Computed values

Task: estimate the r²SCAN result for Co<sub>3</sub>FeMn (#8).
Answer: average volume per atom 12 A^3/atom